{"compound": "SiMe3(OMe) adsorbed on bare TiN(100)", "system": "coverage 0.86 per nm², intact", "method": "rev-vdW-DF2", "shortest bond length between an O atom of the adsorbate and an Ti atom of the surface [angstrom]": 2.40}